| compound | symmetry | case | functional | remark | result |
|---|---|---|---|---|---|
| a-In–Ga–Zn–O with cation ratio In:Ga:Zn = 1:2:1 | - | Zn atom (neighbours O at 1.91, 1.96, 2.04 and 2.05 Å; nearest metal Ga at 2.98 Å; 2.41 Å from the defect) at interstitial H (charge +1; as a hydroxyl; nearest metals Zn at 2.4 Å, Ga at 2.5 Å, In at 2.7 Å, Zn at 2.8 Å and Zn at 2.9 Å) | HSE06 ΔSCF on r2SCAN geometries | not checked against measurements; a learned potential made the glass; without the cell's charged background, about 0.2 eV higher per unit of positive charge | Zn 2p core-level binding energy shift relative to the Zn average in the defect-free film 0.97 eV |
| a-In–Ga–Zn–O with cation ratio In:Ga:Zn = 3:1:1 | - | Zn atom (neighbours O at 1.92, 1.98, 2.01 and 2.02 Å; nearest metal Zn at 2.85 Å), melt-quench model no. 5, without defects | HSE06 ΔSCF on r2SCAN geometries | not checked against measurements; a learned potential made the glass | Zn 2p core-level binding energy shift relative to the Zn average in the defect-free film 0.12 eV |
| wurtzite GaN | P6_3mc, no. 186 | complex of a Be interstitial and Zn replacing Ga (Be_{i}–Zn_{Ga}), charge +1, atom: Zn with 4 N at 1.91 to 2.16 Å and 1 Be at 2.23 Å, part of the defect | HSE06 ΔSCF on r2SCAN geometries | such values missed their lab check, which had only other elements | Zn 2p BE shift referenced to the zinc-on-gallium defect with charge -1 1.59 eV |
| amorphous In-Zn oxide (In:Zn = 2:1) | - | Zn atom (neighbours O at 1.84, 1.88 and 1.92 Å; nearest metal Zn at 2.71 Å; 2.68 Å from the defect) at an O vacancy (charge +2; the missing O was bonded to 1 In and 3 Zn; nearest metals Zn at 1.8 Å, Zn at 2.0 Å, In at 2.7 Å, Zn at 2.7 Å and In at 3.3 Å) | r2SCAN ΔSCF | not checked against measurements; a learned potential made the glass; without the cell's charged background, about 0.2 eV higher per unit of positive charge | Zn 2p core-level binding energy shift relative to the Zn average in the defect-free film 0.46 eV |
| amorphous gallium-zinc oxide (2:1 Ga:Zn) | - | Zn atom (neighbours O at 1.93, 1.93, 2.05 and 2.25 Å; nearest metal Ga at 3.03 Å; 3.75 Å from the defect) at interstitial H (charge +1; as a hydroxyl; nearest metals Ga at 2.5 Å, Ga at 2.6 Å, Ga at 2.7 Å, Zn at 2.9 Å and Ga at 2.9 Å) | LAK ΔSCF on r2SCAN geometries | not checked against measurements; a learned potential made the glass; includes a lasting rearrangement of the glass; without the cell's charged background, about 0.2 eV higher per unit of positive charge | Zn 2p core-level binding energy shift relative to the Zn average in the defect-free film 0.34 eV |
| amorphous indium-zinc oxide (1:5 In:Zn) | - | Zn atom (neighbours O at 1.95, 2.02 and 2.05 Å; H at 1.62 Å; nearest metal Zn at 3.09 Å; 1.62 Å from the defect) at two interstitial H from a split H2 (charge 0; as one H on metal and a hydroxyl; the metals nearest to either H are Zn at 1.6 Å, Zn at 2.4 Å, Zn at 2.5 Å, In at 2.6 Å and In at 2.7 Å) | HSE06 ΔSCF on r2SCAN geometries | not checked against measurements; a learned potential made the glass; includes a lasting rearrangement of the glass | Zn 2p core-level binding energy shift relative to the Zn average in the defect-free film 0.12 eV |
| a-In–Ga–Zn–O with cation ratio In:Ga:Zn = 4:2:3 | - | Zn atom (neighbours O at 1.91, 1.97 and 2.14 Å; H at 1.64 Å; nearest metal In at 3.03 Å; 1.64 Å from the defect) at an O vacancy holding one H (charge -1; as H on metal; the missing O was bonded to 1 In, 1 Ga and 2 Zn; nearest metals Zn at 1.6 Å, Ga at 1.7 Å, Zn at 2.0 Å, In at 2.6 Å and Zn at 3.2 Å) | LAK ΔSCF on r2SCAN geometries | not checked against measurements; a learned potential made the glass; it may ionize in a larger cell; metals trap two of the electrons, and in HSE06 such forms are almost never as stable as charge +1; without the cell's charged background, about 0.2 eV higher per unit of positive charge | Zn 2p core-level binding energy shift relative to the Zn average in the defect-free film 0.13 eV |
| amorphous In-Ga-Zn oxide (In:Ga:Zn = 1:1:4) | - | Zn atom (neighbours O at 1.96, 1.98 and 1.99 Å; H at 1.64 Å; nearest metal Zn at 2.97 Å; 1.64 Å from the defect) at interstitial H (charge -1; as H on metal; nearest metals Zn at 1.6 Å, Zn at 1.7 Å, Ga at 3.0 Å, Ga at 3.1 Å and Zn at 3.6 Å) | HSE06 ΔSCF on r2SCAN geometries | not checked against measurements; a learned potential made the glass; usually not the lowest form at this charge; without the cell's charged background, about 0.2 eV higher per unit of positive charge | Zn 2p core-level binding energy shift relative to the Zn average in the defect-free film -0.08 eV |
| a-In–Ga–Zn–O with cation ratio In:Ga:Zn = 2:1:2 | - | Zn atom (neighbours O at 1.91, 1.97, 2.00 and 2.07 Å; nearest metal Zn at 2.92 Å; 2.37 Å from the defect) at interstitial H (charge +1; as a hydroxyl; nearest metals Zn at 2.4 Å, Zn at 2.4 Å, In at 2.5 Å, In at 2.6 Å and Ga at 2.7 Å) | LAK ΔSCF on r2SCAN geometries | not checked against measurements; a learned potential made the glass; without the cell's charged background, about 0.2 eV higher per unit of positive charge | Zn 2p core-level binding energy shift relative to the Zn average in the defect-free film 0.53 eV |
| amorphous indium-zinc oxide (1:2 In:Zn) | - | Zn atom (neighbours O at 2.02, 2.06, 2.08 and 2.31 Å; H at 1.65 Å; nearest metal Zn at 3.02 Å; 1.65 Å from the defect) at interstitial H (charge -1; as H on metal; nearest metals Zn at 1.7 Å, Zn at 1.8 Å, In at 2.9 Å, Zn at 3.0 Å and Zn at 3.2 Å) | r2SCAN ΔSCF | not checked against measurements; a learned potential made the glass; usually not the lowest form at this charge; without the cell's charged background, about 0.2 eV higher per unit of positive charge | Zn 2p core-level binding energy shift relative to the Zn average in the defect-free film -0.03 eV |
| amorphous InGa3Zn2O8 capped with amorphous Al2O3 | - | Zn atom (bonded to 3 O at 1.98 to 2.23 Å and 1 Ga at 2.56 Å; 1.5 Å from the defect's centre; 6.5 Å into the amorphous InGa3Zn2O8 from the interface) at an O vacancy (charge 0; 6.5 Å into the amorphous InGa3Zn2O8 from the interface) in a stack | PBEsol ΔSCF on HSE06 geometries | atoms' shifts narrowly missed their lab check; one small model of the interface | EB(Zn 2p, with defect) − EB(Zn 2p, same atom without defect) -0.17 eV; Zn 2p chemical shift due to initial-state effects, relative to the same atom in the defect-free system 0.53 eV; ΔEB^final(Zn 2p), screening term only, vs. the same atom without the defect -0.70 eV |
| amorphous gallium-zinc oxide (5:1 Ga:Zn) | - | Zn atom (with a share of the trapped electrons; neighbours O at 1.95, 2.08 and 2.39 Å; nearest metal Ga at 2.36 Å; 2.25 Å from the defect) at interstitial H (charge -1; as a hydroxyl; nearest metals Zn at 2.2 Å, Ga at 2.6 Å, Ga at 2.7 Å, Ga at 2.8 Å and Ga at 2.9 Å) | HSE06 ΔSCF on r2SCAN geometries | not checked against measurements; a learned potential made the glass; metals trap two of the electrons; includes a lasting rearrangement of the glass; without the cell's charged background, about 0.2 eV higher per unit of positive charge | Zn 2p core-level binding energy shift relative to the Zn average in the defect-free film 0.21 eV |